Compound & Symmetry & Case & Theory & Remark & Result \\
\hline
PbSnHf4As6 & I-42m, #121 & -0.8% biaxial strain in the (100) plane & r2SCAN meta-GGA & doubtful & electronic density of states near the Fermi level (within about 0.4 eV) 0.380 states/eV per atom \\
HfBa2Se4 & I4/mmm, #139 & +1% biaxial strain in the (001) plane & DD-RSH-CAM & - & calculated energy gap 1.37 eV \\
NiCuP2 & P-3m1 & - & HSE06 hybrid DFT & - & enthalpy of formation -0.19 eV/atom \\
SnCu6W & P4/mmm, #123 & - & DFT (PBEsol) & - & enthalpy of formation 0.23 eV/atom \\
SnMg4GeO8 & F-43m, #216 & - & DFT (PBEsol) & - & G_Hill 78.32 GPa; Young's modulus E in the Hill approximation 201.2 GPa; elastic stiffness c11 230.3 GPa; elastic stiffness c12 118.0 GPa; elastic stiffness c44 97.91 GPa \\
MoZr5 & C2/m, #12 & - & HSE06 hybrid DFT & without LO-TO splitting & highest Γ-point phonon frequency 205 cm⁻¹ \\
ZrHfS3Te & P3m1, #156 & - & r2SCAN+rVV10 & - & calculated energy gap 0.00 eV \\
W2Ti2C3 & C2/m, #12 & - & DFT (PBEsol) & - & electronic density of states near the Fermi level (within about 0.2 eV) 0.340 states/eV per atom; G_Hill 172.4 GPa; Young's modulus E in the Hill approximation 425.8 GPa; Poisson's ratio νH in the Hill approximation 0.235; polycrystalline longitudinal elastic wave velocity vl 6.810 km/s; polycrystalline transverse sound velocity 4.010 km/s \\
Ta2Ti4C3 & P3m1 & - & vdW-DF3-opt1 & - & electronic density of states near the Fermi level (within about 0.2 eV) 0.977 states/eV per atom \\
GaCuAg4As & P4/mmm, #123 & - & r2SCAN-L & - & V/N 17.9 A^3/atom \\
CuPS3 & P42/mnm, #136 & at 2 GPa & DFT-LDA & - & V/N 18.3 A^3/atom \\
ZrHf5C2 & C2/m, #12 & - & optB88-vdW & - & electronic density of states near the Fermi level (within about 0.4 eV) 0.810 states/eV per atom \\
CdNbBr4 & C2/m, #12 & - & vdW-DF3-opt1 & - & V/N 27.3 A^3/atom \\
Cu3BaO4 & Cmmm, #65 & +3% biaxial strain in the (010) plane, other dimensions held & DFT (PBEsol) & - & softest optical mode frequency at q = 0 (negative if unstable) 85.53 cm⁻¹ \\
NiNb2 & I4/mcm, #140 & - & SevenNet-0 (machine-learned potential) & - & V/N 15.9 A^3/atom \\
Pb2Cd2SSe3 & P3m1, #156 & - & HSE12 & - & calculated energy gap 1.87 eV \\
AuRb2Cl & Cmcm, #63 & - & TM & - & enthalpy of formation -1.05 eV/atom \\
ScCd2Ge & P4/mmm, #123 & - & rVV10 & - & V/N 20.7 A^3/atom \\
CdK2GeO4 & I-4, #82 & - & BEEF-vdW & doubtful & hole effective mass (harmonic mean over directions) 6.221 mₑ \\
Mg7S2Se2Te3 & C2/m, #12 & - & r2SCAN meta-GGA & doubtful & conduction-band effective mass 0.28 mₑ \\
Nb4Rh4Bi3Sb & P-43m & - & DFT (PBEsol) & without LO-TO splitting & highest Γ-point phonon frequency 217 cm⁻¹ \\
AlBNP & P3m1, #156 & at 15 GPa & r2SCAN-L & - & V/N 10.6 A^3/atom \\
Ru6MoW & P-6m2, #187 & - & r2SCAN+D3(BJ)+SOC & - & electronic density of states near the Fermi level (within about 0.2 eV) 0.984 states/eV per atom \\
ZnAgNaSiTe4 & I-4, #82 & - & DFT (PBEsol) & - & bulk modulus K 37 GPa \\